anatase TiO2 (space group I41/amd), Mn on Ti's site, net spin 3 μB at charge 0 and 4 μB at charge -1
functional: DD-r2SCAN + one-dimensional multiphonon theory with HSE06 coupling
remark: the host also self-traps holes; other routes probably dominate; such values missed their lab check badly, and real capture can be far faster
direct multiphonon capture cross-section at 300 K (hole capture at charge -1): 1e-20 cm²

InGaZnO4 (space group P2/m), Mg on Zn's site next to a vacancy of Zn, with its cations ordered, net spin 1 μB at charge +1 and 0 μB at charge 0
functional: HISS + one-dimensional multiphonon theory with HSE06 coupling
remark: one charge is never the lowest (negative U); from an extrapolated curve; near or past the s-wave limit, so it only shows fast capture; such values missed their lab check badly, and real capture can be far faster
direct multiphonon capture cross-section at 300 K (hole capture at charge 0): 2.4e-14 cm²

β-Ga2O3 (space group C2/m), Ca on Ga's site, on the Ga site with 6 O neighbours at a mean 2.00 Å, net spin 2 μB at charge +1 and 1 μB at charge 0, in a metastable form at charge 0
functional: HISS + one-dimensional multiphonon theory with HSE06 coupling
remark: the host also self-traps holes; near or past the s-wave limit, so it only shows fast capture; such values missed their lab check badly, and real capture can be far faster
direct multiphonon capture cross-section at 300 K (hole capture at charge 0): 1.1e-14 cm²

monoclinic HfO₂, nearest-neighbor C_O–Sn_Hf pair, oxygen site having 3 hafnium neighbours, mean distance 2.08 Å, excess of spin-up over spin-down worth 1 μB at charge +1 and 2 μB at charge 0
functional: r2SCAN + one-dimensional multiphonon theory with HSE06 coupling
remark: one charge is never the lowest (negative U); the spin is unsure; one vibration describes it poorly; from an extrapolated curve; other routes probably dominate; such values missed their lab check badly, and real capture can be far faster
direct multiphonon capture cross-section at 300 K (electron capture at charge +1): 2.7e-20 cm²

4H-SiC, nearest-neighbor Si_C–v_C pair, hexagonal and quasi-cubic C sites, net spin 1 μB at charge +1 and 0 μB at charge 0, metastable configuration at charge +1
functional: DD-r2SCAN + one-dimensional multiphonon theory with HSE06 coupling
remark: other routes probably dominate; such values missed their lab check badly, and real capture can be far faster
direct multiphonon capture cross-section at 300 K (electron capture at charge +1): 3.5e-21 cm²

beta-Si₃N₄ (space group P6₃/m, hexagonal), C_Si center, spin state with total moment 1 μB for defect charge +1 and 0 μB for defect charge 0
functional: r2SCAN + one-dimensional multiphonon theory with HSE06 coupling
remark: one vibration describes it poorly; one charge would lose its carrier to a band; from an extrapolated curve; such values missed their lab check badly, and real capture can be far faster
direct multiphonon capture cross-section at 300 K (hole capture at charge 0): 9.5e-23 cm²

α-Al₂O₃, As_Al center, spin state with total moment 0 μB for defect charge +2 and 1 μB for defect charge +1
functional: HISS + one-dimensional multiphonon theory with HSE06 coupling
remark: one charge is never the lowest (negative U); from an extrapolated curve; other routes probably dominate; such values missed their lab check badly, and real capture can be far faster
direct multiphonon capture cross-section at 300 K (electron capture at charge +2): 3.3e-17 cm²

wurtzite GaN (space group P63mc), Al on Ga's site next to a vacancy of Ga, net spin 1 μB at charge -2 and 0 μB at charge -3
functional: r2SCAN + one-dimensional multiphonon theory with HSE06 coupling
remark: such values missed their lab check badly, and real capture can be far faster
direct multiphonon capture cross-section at 300 K (electron capture at charge -2): 3.8e-20 cm²

monoclinic ZrO₂, Tc_Zr center, spin state with total moment 3 μB for defect charge 0 and 2 μB for defect charge -1
functional: DD-r2SCAN + one-dimensional multiphonon theory with HSE06 coupling
remark: from an extrapolated curve; such values missed their lab check badly, and real capture can be far faster
direct multiphonon capture cross-section at 300 K (electron capture at charge 0): 9.5e-17 cm²

bixbyite In₂O₃ (space group Ia-3, cubic), Te_O center, spin state with total moment 1 μB for defect charge +1 and 0 μB for defect charge 0
functional: HISS + one-dimensional multiphonon theory with HSE06 coupling
remark: one charge is never the lowest (negative U); other routes probably dominate; depends on where the coupling is taken; such values missed their lab check badly, and real capture can be far faster
direct multiphonon capture cross-section at 300 K (electron capture at charge +1): 4.9e-15 cm²

diamond cubic Si (space group Fd-3m), Au on Si's site next to interstitial vanadium (V, which isn't a vacancy), net spin 1 μB at charge +1 and 2 μB at charge 0
functional: DD-r2SCAN + one-dimensional multiphonon theory with HSE06 coupling
remark: may be a broken-symmetry spin state; from an extrapolated curve; other routes probably dominate; such values missed their lab check badly, and real capture can be far faster
direct multiphonon capture cross-section at 300 K (hole capture at charge 0): 7.1e-18 cm²

cubic Y2O3 (space group Ia-3), vacancy of Y, on the Y site with 6 O neighbours at a mean 2.28 Å, net spin 3 μB at charge +2 and 2 μB at charge +1
functional: HSE06 + one-dimensional multiphonon theory
remark: the spin is unsure; the carrier changes its orbital on the way; the host also self-traps holes; from an extrapolated curve; such values missed their lab check badly, and real capture can be far faster
direct multiphonon capture cross-section at 300 K (hole capture at charge +1): 2.5e-19 cm²
direct multiphonon capture cross-section at 150 K (hole capture at charge +1): 1.3e-20 cm²
direct multiphonon capture cross-section at 450 K (hole capture at charge +1): 1e-18 cm²
direct multiphonon capture coefficient at 300 K (hole capture at charge +1): 1.7e-12 cm³/s
activation energy of the capture cross-section near 300 K (hole capture at charge +1): 0.10 eV

AlN, Oᵢ center, spin state with total moment 1 μB for defect charge +1 and 0 μB for defect charge 0
functional: HSE06 + one-dimensional multiphonon theory
remark: the same atoms are lower as another defect; from an extrapolated curve; such values missed their lab check badly, and real capture can be far faster
direct multiphonon capture cross-section at 300 K (hole capture at charge 0): 5.3e-16 cm²
direct multiphonon capture cross-section at 150 K (hole capture at charge 0): 7.1e-16 cm²
direct multiphonon capture cross-section at 450 K (hole capture at charge 0): 4.5e-16 cm²
direct multiphonon capture coefficient at 300 K (hole capture at charge 0): 4.9e-09 cm³/s
activation energy of the capture cross-section near 300 K (hole capture at charge 0): -0.01 eV